Simulation summary

CuAlO2 (space group R-3m)
functional: r²SCAN
computed minimum direct band gap: 1.426 eV

CaBrCl (space group P2/m), +2.4% biaxial strain in (001), no Poisson relaxation
functional: PBEsol
average nearest-neighbor distance: 2.811 Å
minimum first-shell distance around Br: 2.897 Å
maximum distance from Br to its first-shell neighbors: 2.943 Å

RbMgScN2 (space group P-4m2)
functional: GW (G0W0 from PBE)
computed minimum direct band gap: 2.996 eV

Ta2Nb4C3 (space group P-3m1), +0.75% strain applied along the [1-100] axis
functional: rev-vdW-DF2
total energy per atom referenced to zero strain: 0.798 meV/atom
uniaxial normal stress (compression negative): 2.232 GPa

Ga3Al2As3Sb2 (space group I-4m2), 3 GPa
functional: CHGNet 0.3.0+D3(BJ) (machine-learned potential)
volume per atom: 23.7 Å3/atom

ZrCrCo (space group Amm2)
functional: PBE
computed gap between occupied and unoccupied bands at the sampled k-points (may overestimate the band gap, reported as 0 below 0.1 eV): 0.00 eV

In2GaAlN4 (space group Cm), +0.75% strain applied along the [100] axis
functional: PBEsol
mh* (harmonic average over directions): 0.216 mₑ
total energy per atom referenced to zero strain: 0.531 meV/atom
uniaxial normal stress (compression negative): 1.997 GPa

WSeTe, 2D sheet
functional: PBE
remark: doubtful
ionization potential: 5.28 eV

K3BiNb2O9 (space group P4mm), +3.6% biaxial strain in the (001) plane, other dimensions held
functional: PBE
electronic DOS in a window of about ±0.4 eV centered on the Fermi energy: 0.212 states/eV per atom
mean in-plane normal stress in the tension-positive convention: 10.02 GPa

InGa2Al3Sb6 (space group P31m)
functional: PET-MAD-S 1.6 (machine-learned potential)
remark: without LO-TO splitting
ω_max(Γ): 314 cm-1

Sr2Ca2As2O (space group Cmm2)
functional: rev-vdW-DF2
computed VBM–CBM gap: 1.16 eV

Ta3W3Al2C4 (space group P-3m1)
functional: PET-OMat-S (machine-learned potential)
minimum optical phonon frequency ω_min at the Γ point (imaginary modes negative): 45.23 cm-1

Pd6AlBBi (space group P-6), -3.6% uniaxial deformation along [0001], cell otherwise fixed
functional: r²SCAN
remark: doubtful
total energy per atom referenced to zero strain: 14.92 meV/atom

Si3Ge2C3 (space group Cmm2), -0.75% (001) biaxial strain
functional: GFN1-xTB (tight binding)
volume per atom: 14.1 Å3/atom

TiTa3NbC5 (space group R3m), +2.25% biaxial strain in the (10-10) plane
functional: SevenNet-l3i5 (machine-learned potential)
volume per atom: 11.4 Å3/atom

Li2MnCoAs2 (space group P-4m2)
functional: LDA
remark: doubtful
electronic DOS in a window of about ±0.2 eV centered on the Fermi energy: 0.720 states/eV per atom
degree of spin polarisation around EF: -40.51 %
largest on-site spin moment: 1.795 μ_B